Simulation summary

bare NbN(100) following hydrogen adsorption, 7.7 × 10¹⁴ cm⁻² H added, reaction 1/2 H2(g) → H(surface), A = 0.78 nm² per surface cell; RPBE//r2SCAN+rVV10 (remark: not checked against measurements; a rebuilt layer, which a real surface needn't reach); avg. reaction energy, zero to current coverage 0.03 eV; ΔE_r averaged over the coverage interval starting at 5.2 nm⁻² and ending at this coverage -0.07 eV
initially unpassivated rhodium (100) surface with iodine adsorbed to an areal density of 13.9 atoms/nm², reaction 1/2 I2(g) → I(surface), A = 1.15 nm² per surface cell; RPBE//r2SCAN+rVV10 (remark: r2SCAN+rVV10 missed its lab check; a rebuilt layer, which a real surface needn't reach; r2SCAN+rVV10's magnetism here may be an artefact); avg. reaction energy, zero to current coverage -0.65 eV; ΔE_r averaged over the coverage interval starting at 10.5 nm⁻² and ending at this coverage 0.24 eV
F-modified m-ZrO2(001) with 7.5 nm⁻² bridge-bonded F, after 2:1 F-for-O substitution of 5.6 O nm⁻², reaction O(surface) + 2 HF(g) → 2 F(surface) + H2O(g), A = 1.07 nm² per surface cell; RPBE//r2SCAN+rVV10 (remark: not checked against measurements); avg. reaction energy, zero to current coverage -0.89 eV; ΔE_r averaged over the coverage interval starting at 3.7 nm⁻² and ending at this coverage -0.32 eV
α-quartz SiO2(10-10) with 7.6 vicinal silanols per nm², after adsorbing 4.6 HCl per nm², reaction HCl(g) → HCl(surface, split or whole), A = 1.31 nm² per surface cell; r2SCAN+rVV10 (remark: not checked against measurements); avg. reaction energy, zero to current coverage -0.45 eV; ΔE_r averaged over the coverage interval starting at 3.1 nm⁻² and ending at this coverage -0.43 eV
initially bare tetragonal SrTiO3(001), SrO-ended, after adsorbing 0.8 HF per nm², reaction HF(g) → HF(surface, split or whole), 1.21 nm² cell; RPBE//r2SCAN+rVV10 (remark: not checked against measurements); avg. reaction energy, zero to current coverage -1.96 eV
initially bare GaN(10-10), after replacing 2 N by 3 O at 6.1 places per nm², reaction 2 N(surface) + 3 H2O(g) → 3 O(surface) + 2 NH3(g), A = 0.99 nm² per surface cell; HSE06//r2SCAN+rVV10 (remark: not checked against measurements); avg. reaction energy, zero to current coverage -2.60 eV; ΔE_r averaged over the coverage interval starting at 4.1 nm⁻² and ending at this coverage -2.44 eV
pristine rutile SnO2(110) after substitution of 2 Br for each of 1.6 O/nm², reaction O(surface) + 2 HBr(g) → 2 Br(surface) + H2O(g), A = 1.29 nm² per surface cell; HSE06//r2SCAN+rVV10 (remark: not checked against measurements; sensitive to the slab's thickness); avg. reaction energy, zero to current coverage -2.20 eV; ΔE_r averaged over the coverage interval starting at 0.8 nm⁻² and ending at this coverage -2.22 eV
HF/4H-SiC(11-20) at 11.2 HF nm⁻², from the clean surface, reaction HF(g) → HF(surface, split or whole), A = 1.07 nm² per surface cell; r2SCAN+rVV10 (remark: this method missed its lab check on metals; a rebuilt layer, which a real surface needn't reach); avg. reaction energy, zero to current coverage -3.17 eV; ΔE_r averaged over the coverage interval starting at 7.5 nm⁻² and ending at this coverage -1.32 eV
initially unpassivated silver (111) surface with oxygen adsorbed to an areal density of 4.6 atoms/nm², reaction O(g) → O(surface), A = 0.86 nm² per surface cell; RPBE//r2SCAN+rVV10 (remark: r2SCAN+rVV10 missed its lab check; a rebuilt layer, which a real surface needn't reach); avg. reaction energy, zero to current coverage -2.97 eV
initially clean monoclinic WO3(001) with 5.5 O atoms per nm² replaced by S, reaction O(surface) + H2S(g) → S(surface) + H2O(g), A = 1.08 nm² per surface cell; r2SCAN+rVV10 (remark: not checked against measurements); avg. reaction energy, zero to current coverage 0.28 eV; ΔE_r averaged over the coverage interval starting at 3.7 nm⁻² and ending at this coverage 0.61 eV
initially unpassivated gold (111) surface with chlorine adsorbed to an areal density of 13.7 atoms/nm², reaction Cl(g) → Cl(surface), A = 0.87 nm² per surface cell; RPBE//r2SCAN+rVV10 (remark: r2SCAN+rVV10 missed its lab check; a rebuilt layer, which a real surface needn't reach); avg. reaction energy, zero to current coverage -1.64 eV
initially unpassivated tungsten (110) surface with sulfur adsorbed to an areal density of 7.1 atoms/nm², reaction S(g) → S(surface), A = 0.85 nm² per surface cell; r2SCAN+rVV10 (remark: this method missed its lab check); avg. reaction energy, zero to current coverage -6.32 eV
Ge(100)-(2×1), with one H on each dimer atom, after replacing 0.8 H per nm² by Cl, reaction H(surface) + 1/2 Cl2(g) → Cl(surface) + 1/2 H2(g), 1.28 nm² cell; RPBE//r2SCAN+rVV10 (remark: r2SCAN+rVV10 missed its lab check on metals); avg. reaction energy, zero to current coverage -1.43 eV
bare InP(110) following chlorine adsorption, 10.9 × 10¹⁴ cm⁻² Cl added, reaction Cl(g) → Cl(surface), A = 1.47 nm² per surface cell; RPBE//r2SCAN+rVV10 (remark: r2SCAN+rVV10 missed its lab check on metals; a rebuilt layer, which a real surface needn't reach); avg. reaction energy, zero to current coverage -2.59 eV
initially unpassivated ruthenium (10-10) surface with chlorine adsorbed to an areal density of 13.1 atoms/nm², reaction 1/2 Cl2(g) → Cl(surface), A = 0.92 nm² per surface cell; RPBE//r2SCAN+rVV10 (remark: r2SCAN+rVV10 missed its lab check; a rebuilt layer, which a real surface needn't reach; r2SCAN+rVV10's magnetism here may be an artefact); avg. reaction energy, zero to current coverage -1.27 eV; ΔE_r averaged over the coverage interval starting at 8.7 nm⁻² and ending at this coverage -0.25 eV
initially bare bixbyite Y2O3(111) after replacing 6.2 O per nm² with S, reaction O(surface) + 1/2 S2(g) → S(surface) + 1/2 O2(g), A = 1.94 nm² per surface cell; rev-vdW-DF2//r2SCAN+rVV10 (remark: not checked against measurements; a rebuilt layer, which a real surface needn't reach); avg. reaction energy, zero to current coverage 1.82 eV
initially bare Nb(110), after adsorbing 19.6 F per nm², reaction F(g) → F(surface), 0.92 nm² cell; RPBE//r2SCAN+rVV10 (remark: r2SCAN+rVV10 missed its lab check; a rebuilt layer, which a real surface needn't reach); avg. reaction energy, zero to current coverage -4.97 eV
initially bare cubic TaN(100), after adsorbing 7.8 H per nm², reaction 1/2 H2(g) → H(surface), 0.77 nm² cell; r2SCAN+rVV10 (remark: not checked against measurements; a rebuilt layer, which a real surface needn't reach; r2SCAN+rVV10's magnetism here may be an artefact; the starting surface has a lower form); ΔE_r averaged over the coverage interval starting at 5.2 nm⁻² and ending at this coverage -0.28 eV
asymmetric-dimer Si0.5Ge0.5(100)-p(2×2) dosed from the pristine state to 9.8 adsorbed Br per nm², reaction 1/2 Br2(g) → Br(surface), A = 1.23 nm² per surface cell; rev-vdW-DF2//r2SCAN+rVV10 (remark: r2SCAN+rVV10 missed its lab check on metals; a rebuilt layer, which a real surface needn't reach; one random arrangement of the alloy); avg. reaction energy, zero to current coverage -1.62 eV; ΔE_r averaged over the coverage interval starting at 8.2 nm⁻² and ending at this coverage -1.10 eV
bare ZrN(100) following chlorine adsorption, 4.8 × 10¹⁴ cm⁻² Cl added, reaction HCl(g) → Cl(surface) + 1/2 H2(g), A = 0.84 nm² per surface cell; RPBE//r2SCAN+rVV10 (remark: not checked against measurements); avg. reaction energy, zero to current coverage -1.75 eV
initially unpassivated molybdenum (211) surface with nitrogen adsorbed to an areal density of 16.5 atoms/nm², reaction N(g) → N(surface), A = 0.97 nm² per surface cell; rev-vdW-DF2//r2SCAN+rVV10 (remark: r2SCAN+rVV10 missed its lab check; a rebuilt layer, which a real surface needn't reach; its electronic state is in doubt; r2SCAN+rVV10's magnetism here may be an artefact); avg. reaction energy, zero to current coverage -6.45 eV
initially bare α-Al2O3(1-102), after replacing 8.2 O per nm² by S, reaction O(surface) + H2S(g) → S(surface) + H2O(g), A = 1.22 nm² per surface cell; rev-vdW-DF2//r2SCAN+rVV10 (remark: not checked against measurements; a rebuilt layer, which a real surface needn't reach); avg. reaction energy, zero to current coverage 0.69 eV; ΔE_r averaged over the coverage interval starting at 6.6 nm⁻² and ending at this coverage 0.79 eV
(010) surface of NiSi (indexed in Pnma with b as the shortest axis), initially clean, following adsorption of 10.6 nitrogen atoms per nm², reaction 1/2 N2(g) → N(surface), A = 1.13 nm² per surface cell; rev-vdW-DF2//r2SCAN+rVV10 (remark: not checked against measurements; a rebuilt layer, which a real surface needn't reach; the starting surface has a lower form); avg. reaction energy, zero to current coverage -0.78 eV; ΔE_r averaged over the coverage interval starting at 7.1 nm⁻² and ending at this coverage -0.29 eV
bare AlN(10-10) following fluorine adsorption, 6.5 × 10¹⁴ cm⁻² F added, reaction 1/2 F2(g) → F(surface), A = 0.93 nm² per surface cell; RPBE//r2SCAN+rVV10 (remark: not checked against measurements; a rebuilt layer, which a real surface needn't reach); ΔE_r averaged over the coverage interval starting at 4.3 nm⁻² and ending at this coverage -5.13 eV
initially bare Si(100), with buckled dimers (p(2×2)), after adsorbing 1.7 S per nm², reaction S(g) → S(surface), 1.18 nm² cell; HSE06//r2SCAN+rVV10 (remark: r2SCAN+rVV10 missed its lab check on metals); avg. reaction energy, zero to current coverage -4.77 eV
bare GaAs(110) following hydrogen adsorption, 13.3 × 10¹⁴ cm⁻² H added, reaction H(g) → H(surface), A = 1.35 nm² per surface cell; RPBE//r2SCAN+rVV10 (remark: r2SCAN+rVV10 missed its lab check on metals; a rebuilt layer, which a real surface needn't reach); avg. reaction energy, zero to current coverage -2.15 eV